Calculated properties

## ReS3SeW, sheet, -1% uniaxial strain along a shortest lattice vector
DFT (LDA) results
near-Fermi-level density of states (DOS, window half-width ≈ 0.2 eV): 0.478 states/eV per atom